First-principles data

Formula  Symmetry  System  Functional  Remark  Result
(010)-oriented β-Ga2O3 with a hydroxylated surface (terminal OH: 5.8 × 10¹⁴ cm⁻², bridging OH: 5.8 × 10¹⁴ cm⁻²)  -  Ta atom (in C8H24N4Ta; bonded to 4 N, and to O of the surface) of the adsorbed product of the step O-H* + Ta(NMe2)5 → O-Ta(NMe2)4* + HNMe2, 0.73 nm⁻² coverage  r2SCAN on r2SCAN+rVV10 geometries  the product may have lower forms  atoms-in-molecules (AIM) charge on Ta in the ground state 2.62 e; QTAIM charge of Ta in the presence of the core hole, including the hole's charge 2.35 e; adsorbate's uptake of Bader electrons in response to core ionisation (overstates the charge transfer) 0.23
cubic HfC  Fm-3m  Ta_i diffusion  r2SCAN  -  Bader charge on Ta in the most stable configuration 1.30 e; m_Ta, lowest-energy state 0 Bohr magnetons; relaxation volume Ω_rel of the lowest-energy state 29.2 Å^3; nearest tantalum-carbon separation in the lowest-energy state 2.01 Å; nearest tantalum-hafnium separation in the lowest-energy state 2.48 Å
bare Ta(110) surface  -  surface Ta atom (bonded to 10 Ta, and to Cl of the adsorbate; level with the adsorbate-free surface's top heavy atom; one of 4 alike) beside the adsorbed product of the step HfCl4 → HfCl3* + Cl*, 0.81 nm⁻² coverage  r2SCAN on r2SCAN+rVV10 geometries  the product may have lower forms  atoms-in-molecules (AIM) charge on Ta in the ground state 0.07 e; QTAIM charge of Ta in the presence of the core hole, including the hole's charge -0.62 e
Si(100)-(2×1) with the dangling bond of every dimer atom saturated by one Cl  -  Ta atom (in F5Ta; bonded to 5 F, and to Cl of the surface) of reacted TaF5 (turned into ClF5Ta (with Cl from the slab, on Si)), 0.85 nm⁻² coverage  r2SCAN on r2SCAN+rVV10 geometries  other products may be lower; less sure, as electrons probably drifted into a level that the hole pulls down  QTAIM charge of Ta in the presence of the core hole, including the hole's charge 2.92 e; adsorbate's uptake of Bader electrons in response to core ionisation (overstates the charge transfer) 0.50